DFT results

| Crystal | Symmetry | Case | Method | Result |
|---|---|---|---|---|
| In2Al2P3As | Amm2 | - | PET-OMAD-S+D3(BJ) (machine-learned potential) | cell volume per atom 23 A^3/atom |
| MgZnSe2 | P3m1 | biaxially strained by +2.4% in the (0001) plane | GW (G0W0 from PBE) | theoretical smallest valence-to-conduction band gap at the same k-point 2.431 eV |